DFT results

When Ni<sub>2</sub>ZrAl (space group Fm-3m) is calculated with PBE+D3, the formation energy per atom is -0.63 eV/atom.
When C40 TaSi2 (space group P6422) is calculated with PET-OMat (a learned potential that was trained on PBE), at its own relaxed structure and not DFT's, the formation energy per atom is -0.47 eV/atom. Measurements on it find a formation enthalpy of -28.466 kcal/mol, or -0.41147 eV/atom (298 K).
When BaCuSF (barium copper sulfur fluoride) (space group P4/nmm) is calculated with DFT-PBE, the formation energy per atom is -2.06 eV/atom.
We ran r2SCAN+rVV10 on La<sub>2</sub>O<sub>2</sub>(SO<sub>4</sub>) (lanthanum oxysulfate) (space group C2/c) and found that its formation energy per atom is -3.02 eV/atom.
When Mo<sub>5</sub>Ge<sub>3</sub> (space group P6<sub>3</sub>/mcm) is calculated with DFT-PBEsol, the formation energy per atom is -0.07 eV/atom.
When Zn<sub>3</sub>P<sub>2</sub>S<sub>8</sub> (space group P-4n2) is calculated with rev-vdW-DF2, the formation energy per atom is -0.49 eV/atom.
When DyCuGe (space group P63mc) is calculated with DFT-PBE, the formation energy per atom is -0.69 eV/atom.
When tetragonal platinum(II) sulfide is calculated with DFT-PBEsol, the formation energy per atom is -0.46 eV/atom. Experiment gives it a formation enthalpy of -82.43 kJ/mol (cooperite, 298.15 K).
We ran DFT-PBEsol on haydeeite (Cu<sub>3</sub>Mg(OH)<sub>6</sub>Cl<sub>2</sub>) and found that its formation energy per atom is -1.10 eV/atom.
When pyrite-type manganese ditelluride (space group Pa-3) is calculated with DFT-PBE, the formation energy per atom is -0.11 eV/atom. Measurements on it find a formation enthalpy of -30 kcal/mol, or -0.434 eV/atom (298 K).
When antifluorite beryllium carbide is calculated with vdW-DF-cx, the formation energy per atom is -0.29 eV/atom. As measured, Be2C (Fm-3m) has a formation enthalpy of -0.405 eV/atom (298 K).
When HgCdSBr (space group Cmmm) is calculated with HSE06+D3, the formation energy per atom is -0.28 eV/atom.